Calculated properties

| Crystal | Symmetry | Case | Theory | Remark | Result |
|---|---|---|---|---|---|
| In4BrCl3 | Pmn21 | - | r2SCAN+rVV10 | - | exfoliation energy 16.8 meV/Å^2; E_exf 77 meV per atom; exfoliation energy for a more favorable stacking order 18.6 meV/Å^2; ionisation energy of the monolayer 5.56 eV; χ (monolayer) 2.41 eV |
| HfPd | Pm-3m | (110) surface, ending in HfPd over HfPd | r2SCAN | - | average surface formation energy 1.50 J m⁻²; average of the principal surface stresses (mean of both faces, tension positive) 3.9 N/m |
| HfHSeI | R3m | - | r2SCAN+rVV10 | - | ΔE_hull 0.0 meV per atom; E_coh 4.37 eV/atom; ρ 7.80 g/cm3; formation energy with SOC -1.062 eV/atom |
| strontium lutetium oxide (SrLu2O4) | Pnma | Cl_O defect, 4c site (0.48, 0.25, 0.28) | HSE06 | further charges may be stable | E(+/0) - E_VBM 5.27 eV; E_CBM - E(+/0) 0.03 eV |
| CaCrO4 | I41/amd | (100) surface, ending in O over CaCrO2, from the bulk band edges | r2SCAN | - | E_vac − E_VBM 7.90 eV |
| barium indate (Ba2In2O5) | Ima2 | (110) surface, top layer a half-occupied layer of In, then BaO, from the bulk band edges | HSE06 | - | electron affinity (EA) 2.17 eV |
| L12 Fe3Ge | - | dilute Ga impurity | r2SCAN | it replaces Ge; with a chemical potential of -0.2 eV for the replaced atom | solution energy referenced to the solute's elemental chemical potential -0.43 eV |
| KYSe2O6(001) | Pnma | top layer 2 O, then Se and Y | r2SCAN | - | surface energy γ 0.40 J m⁻² |
| K2NiF4-type barium orthostannate | - | Vac_Ba defect, growth conditions giving the lowest defect formation energy | r2SCAN with HSE06 band edges | - | defect formation energy E^f for a mid-gap Fermi level 1.80 eV |
| C26H20N4O18Tb2(001) | P-1 | top layer O (out of HO), then HN (out of H2N), H (out of H2N), C, C, H (out of HO) and C | r2SCAN+rVV10 | 4f levels left out | occupied surface-state level above the bulk VBM 1.07 eV; direction-averaged surface stress (tensile positive) 0.2 N/m |
| LaY7O12 | C2/c | Y vacancy, site 4e at 0 0.72 0.25 | r2SCAN with HSE06 band edges | further charges may be stable | number of singly occupied orbitals in the +3 charge state 0.00; number of singly occupied orbitals in the +2 charge state 1; number of singly occupied orbitals in the +1 charge state 0.00; number of singly occupied orbitals in the 0 charge state 1; number of singly occupied orbitals in the -2 charge state 1; number of singly occupied orbitals in the -3 charge state 0.00 |
| Pd2TlSe3 | P-3m1 | - | r2SCAN | - | ΔE_hull 0.0 meV per atom; E_coh 3.43 eV/atom; ρ 7.66 g/cm3; formation energy with SOC -0.435 eV/atom |
| Be2GeSiP4 | I-4 | - | r2SCAN | - | nearest-neighbour Be–P distance 2.17 Å; nearest-neighbour Si–P distance 2.26 Å; nearest-neighbour Ge–P distance 2.32 Å |
| WLi2Br6 | R-3 | - | r2SCAN+U+rVV10 | - | nearest-neighbour W–Br distance 2.56 Å; nearest-neighbour Li–Br distance 2.70 Å |
| BiCaO2F(001) | P21/m | top layer Bi, then O, from the bulk band edges | HSE06 | - | E_vac − E_VBM 5.01 eV |
| WY6O12 | R-3 | Vac_Y defect | r2SCAN with HSE06 band edges | - | E(+/2-) - E_VBM 1.59 eV; E_CBM - E(+/2-) 2.95 eV; E(2-/3-) - E_VBM 1.89 eV; E_CBM - E(2-/3-) 2.65 eV |
| Sr2H3I | P-3m1 | (0001) surface, ending in half a plane of I over Sr, from the bulk band edges | r2SCAN | - | electron affinity (EA) 2.33 eV |
| AlLaBaO4(001) | P212121 | top layer La, then O | r2SCAN | - | out-of-plane displacement of outer lanthanum atoms (positive away from the slab centre) -0.28 Å |
| Al9Ir2Ba | P6/mmm | dilute Ru impurity | r2SCAN | it replaces Ir; with a chemical potential of -3.04 eV for the replaced atom | solution energy referenced to the solute's elemental chemical potential -2.27 eV |
| Sc7GeS5 | Cmcm | (100) surface, ending in Sc7GeS5 over Sc7GeS5 | r2SCAN | - | out-of-plane displacement of outer germanium atoms (positive away from the slab centre) 0.03 Å; out-of-plane displacement of outer sulfur atoms (positive away from the slab centre) 0.07 Å |
| gallium(III) arsenide (GaAs) | - | As_Ga defect | r2SCAN with HSE06 band edges | - | E(2+/+) - E_VBM 0.30 eV; E_CBM - E(2+/+) 1.05 eV; E(+/0) - E_VBM 0.73 eV; E_CBM - E(+/0) 0.62 eV |
| Mo4Nd2TlLiO16 | C2/c | Nd_Li defect, growth conditions giving the lowest defect formation energy | r2SCAN with HSE06 band edges | further charges may be stable | formation energy at the VBM for charge state +2 -4.09 eV; formation energy at the VBM for charge state +1 -1.08 eV; formation energy at the VBM for charge state 0 2.46 eV |
| C20H4F10O6 | P21/c | Vac_H defect, crystallographic site 4e, x/a = 0.15, y/b = 0.67, z/c = 0.42 | r2SCAN+rVV10 with HSE06 band edges | - | E(+/0) - E_VBM 0.80 eV; E_CBM - E(+/0) 3.86 eV; E(0/-) - E_VBM 3.83 eV; E_CBM - E(0/-) 0.83 eV |
| AgIrS2O8 | C2/m | Vac_Ir defect | r2SCAN with HSE06 band edges | further charges may be stable | E(2-/3-) - E_VBM 1.87 eV; E_CBM - E(2-/3-) 1.76 eV |